TiMgF<sub>6</sub> (space group Fm-3m, No. 225) | GGA-PBEsol (remark: doubtful) | effective mass of electrons: 5.68 m0
C<sub>18</sub>H<sub>12</sub>N<sub>6</sub>NiS<sub>4</sub> (space group P-1, No. 2), pressurized to 3 GPa | DFT-LDA | computed VBM–CBM gap: 0.95 eV
Hg<sub>3</sub>PbS<sub>2</sub>Se<sub>2</sub> (space group Pmm2, No. 25), chemically ordered, Amm2 | HSE06 hybrid DFT | computed VBM–CBM gap: 1.14 eV
chalcopyrite AlCuTe<sub>2</sub> | BLYP | computed direct gap E<sub>g</sub>,dir: 1.319 eV; vs observed: band gap 2.06 eV (approximate)